Simulation summary

Compound & Space group & Functional & Result \\
\hline
HfAlB₄ & Immm, orthorhombic & r²SCAN & absorptive part of the interband relative permittivity at 3 eV 13; absorptive part of the interband relative permittivity at 5 eV 12 \\
Zr₆FeSi₂ & P6̄2m, hexagonal & r²SCAN & cell volume per atom 19.5 Å³/atom \\
MgZn₂Al & Cmcm, orthorhombic & r²SCAN & g(E_F) 0.18 per eV per atom \\
CaLa3Rh2 & C2/m & r²SCAN & calculated E_g 0.00 eV \\
CuCrTiSe4 & Imma & HSE06 & calculated E_g 0.00 eV \\
SnS & Cmcm & r2SCAN+rVV10 & 5s-projected electron count per Sn site in the occupied bands 1.8; occupied Sn 5s band centre relative to the VBM -5.54 eV; 5p-projected electron count per Sn site in the occupied bands 1.8; 3p-projected electron count per S site in the occupied bands 4.6; occupied S 3p band centre relative to the VBM -2.99 eV \\
SrAgRhF₆ & P312, trigonal & r2SCAN with spin–orbit coupling & magnitude of the valence-band spin splitting 45 meV; magnitude of the conduction-band spin splitting 18 meV \\
Ca₁₁GaSb₉ & Iba2, orthorhombic & r2SCAN+rVV10 & hole effective mass along b 0.36 m₀; hole eff. mass (c direction) 0.59 m₀; hole effective mass along a 0.62 m₀ \\
CaRhIrP₂ & C2/m, monoclinic & r²SCAN & average imaginary part of the interband relative permittivity (800–2500 nm) 21 \\
YCuS₂ & P2₁2₁2₁, orthorhombic & GW (G₀W₀@r2SCAN) & Z_VBM 0.71; quasi-particle pole strength at the conduction band bottom 0.79 \\
SrIrZn₂ & R3m, rhombohedral & r²SCAN & ΔH_f -0.35 eV per atom \\
GdCoOsSi₂ & I4̄m2, tetragonal & r²SCAN & Gd 5d partial density of states at the Fermi level per eV per Gd atom 0.47; Gd 4f partial density of states at the Fermi level per eV per Gd atom 0.036; Co 3d partial density of states at the Fermi level per eV per Co atom 0.47; Os 5d partial density of states at the Fermi level per eV per Os atom 0.37; Si 3p partial density of states at the Fermi level per eV per Si atom 0.13 \\
ordered GaSb₀.₁₂₅As₀.₈₇₅ & F4̄3m, cubic & r2SCAN with spin–orbit coupling & spin-orbit splitting energy Δ_0 of the valence band 0.41 eV; magnitude of the valence-band spin splitting 0.00 meV; magnitude of the conduction-band spin splitting 0.00 meV \\
ordered Ba₀.₂₅Sr₀.₂₅Ca₀.₅Se & P2/m, monoclinic & r2SCAN+rVV10 & conduction-band density-of-states effective mass 0.63 m₀; effective density of states at the conduction band edge at room temperature 1.3e+19 per cm³; energy difference between the first and second conduction bands 0.06 eV; valence-band hole effective mass 0.79 m₀; m_h* (DOS) 0.87 m₀; effective density of states for holes at room temperature 2e+19 per cm³ \\
Bi₈Ti₄O₂₁ & C2, monoclinic & HSE06 & calculated smallest direct band-gap energy E_g,dir 2.77 eV; calculated SOC-corrected band gap 2.71 eV; calculated E_g^dir (with SOC) 2.71 eV \\
CsCr₃F₉ & P6/mmm, hexagonal & r2SCAN+U & absorptive part of the interband relative permittivity at 3 eV 0.03; absorptive part of the interband relative permittivity at 5 eV 0.08 \\